Simulation summary

| crystal | space group | case | functional | remark | result |
|---|---|---|---|---|---|
| Al2ScGaO6 | R3, No. 146 | biaxial ε_∥ = +1.6%, (11-20) plane | PBEsol | - | mean electron mass 0.41 m_e |
| SnMg3Ge2Si2N8 | P1, No. 1 | - | HSE06@PBE | - | calculated smallest direct gap 2.818 eV |
| Sn2PbSi | R3m | - | PBEsol | - | volume 32.2 Å³/atom |
| ordered WS0.75Se1.25 | Cm, No. 8 | 40% unlike-species pairs, Cm ordering | PBE | doubtful: it includes the strain energy of another functional's geometry | energy relative to the Cm order with 50% unlike pairs 3.276 meV/atom |